First-principles data

Crystal & Space group & Case & Theory & Remark & Result \\
\hline
Ru & P63/mmc & ordered alloy with Ni on 1 of 16 Ru sites, neutral Ru15Ni cell of symmetry P-6m2, in tension along [0001], other stresses relaxed & r2SCAN & run without spin, though a magnetic state lies lower at the highest stress & dilatation at 10.8% applied strain in tension 6.4 %; dilatation at 12.5% applied strain in tension 7.3 %; dilatation at 15% applied strain in tension 8.6 % \\
InP & F-43m & ordered alloy formed by replacing 1 out of every 8 P atoms with Bi, neutral In8P7Bi cell of symmetry F-43m, in tension along [111], other stresses relaxed & r2SCAN & - & dilatation at 1% applied strain in tension 0.6 %; dilatation at 2.5% applied strain in tension 1.4 %; dilatation at 5% applied strain in tension 2.9 %; dilatation at 7.5% applied strain in tension 4.4 %; dilatation at 10% applied strain in tension 6.2 %; dilatation at 12.5% applied strain in tension 8.2 % \\
TaAl3 & I4/mmm & D022 structure, in biaxial tension in (100), equal strains in the plane, free along its normal & r2SCAN & past the first instability in r2SCAN & change in volume when biaxially strained by 9% 11.2 %; change in volume when biaxially strained by 10% 11.9 %; change in volume when biaxially strained by 11% 12.1 %; change in volume when biaxially strained by 12% 10.7 % \\
CoFe & Pm-3m & in shear on (110) along [1-11], other stresses relaxed & PBEsol & - & change in volume when sheared to 1.4% strain 0.0 %; change in volume when sheared to 3.5% strain 0.0 %; change in volume when sheared to 7% strain 0.0 %; change in volume when sheared to 10.5% strain 0.1 %; change in volume when sheared to 14% strain 0.1 %; change in volume when sheared to 16.2% strain 0.0 % \\